Computed values

| Formula | Space group | Case | Functional | Result |
|---|---|---|---|---|
| Zr | P-6m2 | no spin | r2SCAN | formation enthalpy 0.08 eV per atom |
| orthorhombic SrNbO3 | Pnma | - | r2SCAN | elongation ratio of the Wulff shape 1; ECS flatness 1.043; Wulff area fraction of the main facet family 16 %; mean surface energy of the equilibrium morphology 1.42 J/m²; nanoparticle formation energy (size 5 nm) -2.951 eV per atom; sphericity of the Wulff shape 0.96 |
| Fe4Co8Ga3Ge | R-3m | - | r2SCAN | K0 207 GPa |
| Ba2SiSe2S2 | P21/m | (10-1) surface | r2SCAN+rVV10 | VBM depth below vacuum 4.54 eV |